Simulation summary

clean TiN(100) surface, reaction Mo(MeCp)(CO)2(NO) → O* + C8H7MoNO2* (Mo(MeCp)(CO)2(NO) = dicarbonyl(methylcyclopentadienyl)(nitrosyl)molybdenum) at a full inhibitor layer of butanethiol (bound by BuSH → C4H9S* + ½ H2; 5.6 per nm²), 1.78 nm² periodic slab model / optB88-vdW//r²SCAN+rVV10 (remark: not checked against measurements; a structure isn't fully relaxed; the inhibitors move aside, over an unknown barrier; the reference layer relaxed to a lower form; the top may be a constrained point on the way into the layer) / energy of the transition state with respect to the separated reactants: 5.51 eV / transition-state destabilization by the inhibitor (positive if raised), inhibited minus uninhibited surface at their respective best sites: 7.62 eV
amorphous Ta2O5 with 4.7 OH per nm², reaction O-H* + Mo(C6H6)2 → O-Mo(C6H6)(C6H6·H)*, 1.27 nm² cell / rev-vdW-DF2//r²SCAN+rVV10 (remark: r2SCAN+rVV10 missed its lab check on barriers; a lower path may exist; a structure isn't fully relaxed; one patch of a glass that a learned potential made; the slab has a lower form) / energy of the transition state with respect to the separated reactants: 0.12 eV
amorphous Al<sub>2</sub>O<sub>3</sub> with 7.2 OH/nm², reaction [C6H6N]* + Mo(NtBu)2(NMe2)2 → NMe2* + [C6H6N]Mo(NtBu)2(NMe2) (Mo(NtBu)2(NMe2)2 = bis(tert-butylimido)bis(dimethylamido)molybdenum) at a full inhibitor layer of aniline (bound by aniline + OH* → C6H6N* + H2O; 4.5 per nm²), 1.11 nm² periodic slab model / optB88-vdW//r²SCAN+rVV10 (remark: not checked against measurements; a higher saddle may lie on the way; a surface atom is drawn up, over an unknown barrier; an inhibitor lifts off the surface, over an unknown barrier; from a constrained structure, not a true saddle; includes a rearrangement of the surface; one patch of a glass that a learned potential made; the slab has a lower form; the top may be a constrained point on the way into the layer) / energy of the transition state with respect to the separated reactants: 2.04 eV
dimerized Si(100)-(2×1) surface saturated with one H atom per dimer atom, reaction Si-H* + MoO2Cl2 → Si-MoO2Cl* + HCl at a full inhibitor layer of butylphosphonic acid (bound by BuPO3H2 + H* → PC4H10O3* + H2; 5.1 per nm²), 1.18 nm² periodic slab model / r²SCAN+rVV10 (remark: not checked against measurements; from a constrained structure, not a true saddle; other bonds change too) / energy of the transition state with respect to the separated reactants: 3.97 eV / energy barrier with respect to the adsorbed state: 4.32 eV / transition-state destabilization by the inhibitor (positive if raised), inhibited minus uninhibited surface at their respective best sites: 3.32 eV
hydroxylated m-ZrO<sub>2</sub>(-111) surface (4.5 bridging OH/nm²), reaction O-H* + MoCp2H2 → O-MoH2(C5H5)* + CpH (MoCp2H2 = bis(cyclopentadienyl)dihydridomolybdenum), 1.33 nm² periodic slab model / r²SCAN+rVV10 (remark: this method missed its lab check on barriers) / energy of the transition state with respect to the separated reactants: 0.55 eV
Ru (0001), bare, reaction Ru(EtCp)(dmpd) → C14H19Ru* + H* (by C-H scission; Ru(EtCp)(dmpd) = (2,4-dimethylpentadienyl)(ethylcyclopentadienyl)ruthenium) at a full inhibitor layer of butanethiol (bound by BuSH → C4H9S* + ½ H2; 5.7 per nm²), less one molecule per cell,, 1.57 nm² periodic slab model / rev-vdW-DF2//r²SCAN+rVV10 (remark: not checked against measurements; a higher saddle may lie on the way) / energy of the transition state with respect to the separated reactants: 2.22 eV / energy barrier with respect to the adsorbed state: 2.78 eV / transition-state destabilization by the inhibitor (positive if raised), inhibited minus uninhibited surface at their respective best sites: 3.39 eV
hydrogenated a-SiC containing 42 atom % H (Si<sub>40</sub>C<sub>44</sub>H<sub>60</sub> supercell), reaction Si-Si + H2 → Si-H + H-Si of one molecule with one Si-Si bond, at one 2.49 Å bond picked for a low product, with the attacked Si bonded to 3 C and 1 Si, and the leaving Si to 1 H, 2 C and 1 Si at angles of 96°, 107° and 119° to the bond / r²SCAN on r²SCAN+rVV10 geometries (remark: barely checked against measurements; the glass is a bond-switching model; other bonds change too; probably about 0.2 eV too low, to judge by coupled cluster on molecules) / barrier height ΔE‡ relative to the infinitely separated molecule and glass: 2.03 eV / E<sub>a</sub> (from the molecule's lowest state next to the bond): 0.80 eV
bare W(110), reaction HfCp(NMe2)3 → C11H22HfN3* + H* (by C-H scission; HfCp(NMe2)3 = (cyclopentadienyl)tris(dimethylamido)hafnium) at a full inhibitor layer of bis(dimethylamino)dimethylsilane (bound by SiMe2(NMe2)2 → SiC4H12N* + C2H6N*; 1.3 per nm²), less one molecule per cell,, 1.48 nm² cell / optB88-vdW//r²SCAN+rVV10 (remark: not checked against measurements; an unconfirmed saddle) / energy of the transition state with respect to the separated reactants: -1.29 eV / energy barrier with respect to the adsorbed state: 0.50 eV / transition-state destabilization by the inhibitor (positive if raised), inhibited minus uninhibited surface at their respective best sites: 1.23 eV
hydrogenated amorphous silicon carbonitride (SiCN:H) with 39% H (modelled as Si36N22C28H54), reaction Si-C + H2 → Si-H + H-C of one molecule with one Si-C bond, at one 1.92 Å bond picked as typical, with the attacked Si bonded to 2 N and 2 C, and the leaving C to 4 Si at angles of 98°, 106° and 108° to the bond / r²SCAN+rVV10 (remark: barely checked against measurements; the glass is a bond-switching model; other bonds change too; probably about 0.2 eV too low, to judge by coupled cluster on molecules) / barrier height ΔE‡ relative to the infinitely separated molecule and glass: 3.40 eV / E<sub>a</sub> (from the molecule's lowest state next to the bond): 3.52 eV
methylated amorphous SiO<sub>2</sub> with 2.8 × 10¹⁴ Si-CH<sub>3</sub>/cm² and 1.4 × 10¹⁴ OH/cm² (SiOCH model), reaction C-H* + RuO4 → C-(RuO4·H)* at a full inhibitor layer of octylphosphonic acid (bound by OctPO3H2 + OH* → PC8H18O3* + H2O; 0.7 per nm²), 1.45 nm² periodic slab model / optB88-vdW//r²SCAN+rVV10 (remark: not checked against measurements; an unconfirmed saddle; one patch of a glass that a learned potential made; the slab may have a lower form) / energy of the transition state with respect to the separated reactants: 0.70 eV / energy barrier with respect to the adsorbed state: 1.18 eV / transition-state destabilization by the inhibitor (positive if raised), inhibited minus uninhibited surface at their respective best sites: 0.01 eV
F-doped silicon oxide (SiOF) with 7 at.% F (amorphous Si<sub>36</sub>F<sub>8</sub>O<sub>68</sub> model), reaction Si-F + H2O → Si-OH + HF of one molecule with one Si-F bond, 3 typical bonds, averaged / r²SCAN+rVV10 (remark: barely checked against measurements; the glass is a bond-switching model; probably about 0.2 eV too low, to judge by coupled cluster on molecules) / barrier height ΔE‡ relative to the infinitely separated molecule and glass: 0.87 eV / E<sub>a</sub> (from the molecule's lowest state next to the bond): 1.22 eV
organosilicate glass (SiCOH) with one methyl group to three Si (modelled as Si30C10O55H30), reaction Si-O + H2O → Si-OH + H-O of one molecule with one Si-O bond, at one 1.6 Å bond picked as typical, with the attacked Si bonded to 4 O, and the leaving O to 2 Si at an angle of 145° to the bond / r²SCAN+rVV10 (remark: barely checked against measurements; the glass is a bond-switching model; probably about 0.2 eV too low, to judge by coupled cluster on molecules) / barrier height ΔE‡ relative to the infinitely separated molecule and glass: 1.18 eV / E<sub>a</sub> (from the molecule's lowest state next to the bond): 1.55 eV
NH<sub>2</sub>/NH-terminated amorphous Si<sub>3</sub>N<sub>4</sub> (4.3 NH<sub>2</sub>/nm², 4.3 NH/nm²), reaction [CH3O3S]* + Ru(EtCp)2 → EtCp* + [CH3O3S]Ru(EtCp) (Ru(EtCp)2 = bis(ethylcyclopentadienyl)ruthenium) at a full inhibitor layer of methanesulfonic acid (bound by MeSO3H + NH2* → CH3SO3* + NH3; 3.4 per nm²), less one molecule per cell,, 1.16 nm² periodic slab model / HSE06-D3(BJ)//r²SCAN+rVV10 (remark: not checked against measurements; from a constrained structure, not a true saddle; its edge-sharing tetrahedra may be unusually reactive; one patch of a glass that a learned potential made; the slab has a lower form) / energy of the transition state with respect to the separated reactants: 4.62 eV / energy barrier with respect to the adsorbed state: 5.60 eV
Cu<sub>2</sub>O(100) with 5.6 bridging OH/nm² (model of native copper oxide), reaction AlMe2(OiPr) → AlMe(OiPr)* + Me* (AlMe2(OiPr) = isopropoxodimethylaluminium), 1.43 nm² periodic slab model / HSE06-D3(BJ)//r²SCAN+rVV10 (remark: r2SCAN+rVV10 missed its lab check on barriers) / energy of the transition state with respect to the separated reactants: -0.57 eV
porous organosilicate glass (SiCOH) with two methyl groups to three Si (modelled as Si27C18O45H54), reaction Si-O + HF → Si-F + H-O of one molecule with one Si-O bond, at one 1.62 Å bond picked as typical, with the attacked Si bonded to 3 O and 1 C, and the leaving O to 2 Si at an angle of 141° to the bond / PBE0-D3(BJ) on r²SCAN+rVV10 geometries (remark: barely checked against measurements; the glass is a bond-switching model; probably about 0.2 eV too low, to judge by coupled cluster on molecules) / barrier height ΔE‡ relative to the infinitely separated molecule and glass: 1.05 eV / E<sub>a</sub> (from the molecule's lowest state next to the bond): 1.44 eV
bare Mo(110), reaction MoCl5 → MoCl4* + Cl* at a full inhibitor layer of 1-octanethiol (bound by OctSH → C8H17S* + ½ H2; 5.9 per nm²), 1.54 nm² cell / optB88-vdW//r²SCAN+rVV10 (remark: not checked against measurements; the top may be a constrained point on the way into the layer) / energy of the transition state with respect to the separated reactants: 2.63 eV
bare Co(0001), reaction MoO2Cl2 → MoOCl2* + O* at a full inhibitor layer of (dimethylamino)trimethylsilane (bound by SiMe3(NMe2) → SiC5H14N* + ½ H2; 2.0 per nm²), 1.47 nm² cell / optB88-vdW//r²SCAN+rVV10 (remark: not checked against measurements; its electronic state is in doubt) / energy of the transition state with respect to the separated reactants: -1.62 eV / energy barrier with respect to the adsorbed state: 0.87 eV / transition-state destabilization by the inhibitor (positive if raised), inhibited minus uninhibited surface at their respective best sites: -0.12 eV
BPSG with an atomic ratio B:P:Si = 3:2:14 (modeled as Si<sub>28</sub>B<sub>6</sub>P<sub>4</sub>O<sub>75</sub>), reaction P-O + NH3 → P-NH2 + H-O of one molecule with one P-O bond, r(P–O) = 1.56 Å, θ(P–O–B) = 110°, one bond selected for low E<sub>TS</sub>, attacked P CN = 4 (O), leaving O CN = 1 (B) + 1 (P) / r²SCAN+rVV10 (remark: barely checked against measurements; the glass is a bond-switching model; other bonds change too; probably about 0.2 eV too low, to judge by coupled cluster on molecules; the highest of 2 saddles; includes a lasting rearrangement of the glass) / barrier height ΔE‡ relative to the infinitely separated molecule and glass: 0.97 eV
bare Cu(111), reaction HfCp(NMe2)3 → Hf(C5H5)(NMe2)2* + NMe2* (HfCp(NMe2)3 = (cyclopentadienyl)tris(dimethylamido)hafnium) at a full inhibitor layer of CF3COOH (bound by CF3COOH → C2O2F3* + ½ H2; 6.1 per nm²), less one molecule per cell,, 1.48 nm² cell / r²SCAN+rVV10 (remark: not checked against measurements; a surface atom is drawn up, over an unknown barrier; from a constrained structure, not a true saddle; the inhibitors move aside, over an unknown barrier) / energy of the transition state with respect to the separated reactants: 0.58 eV / transition-state destabilization by the inhibitor (positive if raised), inhibited minus uninhibited surface at their respective best sites: 1.36 eV
organosilicate glass (SiCOH) with one methyl group to each Si (modelled as Si22C22O33H66), reaction Si-CH3 + HCl → Si-Cl + CH4 of one molecule with one Si-CH3 bond, at one 1.84 Å bond picked as typical, with the attacked Si bonded to 3 O and 1 C, and the leaving C to 3 H and 1 Si at angles of 109°, 112° and 112° to the bond / r²SCAN+rVV10 (remark: barely checked against measurements; the glass is a bond-switching model; probably about 0.2 eV too low, to judge by coupled cluster on molecules) / barrier height ΔE‡ relative to the infinitely separated molecule and glass: 1.60 eV / E<sub>a</sub> (from the molecule's lowest state next to the bond): 2.09 eV
amorphous InGaZnO<sub>4</sub> with 6.9 OH/nm², reaction O-H* + Hf(NMe2)4 → O-Hf(NMe2)3* + HNMe2 (Hf(NMe2)4 = tetrakis(dimethylamido)hafnium) at a full inhibitor layer of butanethiol (bound by BuSH + OH* → C4H9S* + H2O; 5.2 per nm²), less one molecule per cell,, 1.16 nm² periodic slab model / r²SCAN+rVV10 (remark: not checked against measurements; a surface atom is drawn up, over an unknown barrier; an unconfirmed saddle; one patch of a glass that a learned potential made; the slab has a lower form) / energy of the transition state with respect to the separated reactants: 0.73 eV / energy barrier with respect to the adsorbed state: 1.40 eV / transition-state destabilization by the inhibitor (positive if raised), inhibited minus uninhibited surface at their respective best sites: 2.71 eV
amorphous HfO<sub>2</sub> with 6.7 OH/nm², reaction [C5H13O2Si]* + HfCp(NMe2)3 → NMe2* + [C5H13O2Si]Hf(C5H5)(NMe2)2* (HfCp(NMe2)3 = (cyclopentadienyl)tris(dimethylamido)hafnium) at a full inhibitor layer of trimethoxy(propyl)silane (bound by Si(nPr)(OMe)3 + H* → SiC5H13O2* + CH4O; 2.5 per nm²), 1.19 nm² periodic slab model / ωB97M-V//r²SCAN+rVV10 (remark: not checked against measurements; from a constrained structure, not a true saddle; one patch of a glass that a learned potential made) / energy of the transition state with respect to the separated reactants: 1.98 eV / energy barrier with respect to the adsorbed state: 2.81 eV
hydrogenated amorphous carbon with 36 atomic percent hydrogen (simulated as C<sub>96</sub>H<sub>54</sub>), reaction C=C + HF → C(F)-CH of one molecule with one C=C bond, at one 1.37 Å bond picked for a low product, with the attacked C bonded to 1 H and 2 C, and the double bond's other C to 3 C at angles of 108° and 127° to the bond / r²SCAN+rVV10 (remark: barely checked against measurements; the glass is a bond-switching model; probably about 0.2 eV too low, to judge by coupled cluster on molecules) / barrier height ΔE‡ relative to the infinitely separated molecule and glass: 2.03 eV / E<sub>a</sub> (from the molecule's lowest state next to the bond): 2.45 eV
amorphous WO3 with 4.1 OH per nm² (a model of tungsten's native oxide), reaction [C2H3O2]* + HfCl4 → Cl* + [C2H3O2]HfCl3 at a full inhibitor layer of acetic acid (bound by AcOH + OH* → C2H3O2* + H2O; 3.4 per nm²), less one molecule per cell,, 1.46 nm² cell / optB88-vdW//r²SCAN+rVV10 (remark: not checked against measurements; from a constrained structure, not a true saddle; one patch of a glass that a learned potential made) / energy of the transition state with respect to the separated reactants: -0.20 eV
amorphous TiO2 with 4.1 OH per nm², carrying the product of O-H* + MoOF4 → O-MoOF3* + HF, reaction MoOF3* + H2 → MoHOF2* + HF, 1.46 nm² cell / rev-vdW-DF2//r²SCAN+rVV10 (remark: not checked against measurements; one patch of a glass that a learned potential made) / energy of the transition state with respect to the separated reactants: 1.11 eV / reaction energy to the adsorbed products, relative to the separated reactants: 0.72 eV / reaction energy including product desorption, relative to the separated reactants: 1.28 eV / desorption energy of the gaseous by-product: 0.56 eV